## HoCoSn (Pnma)
r²SCAN results
mean atoms-in-molecules (AIM) charge on Ho: 1.49 e
mean atoms-in-molecules (AIM) charge on Co: -0.58 e
mean atoms-in-molecules (AIM) charge on Sn: -0.90 e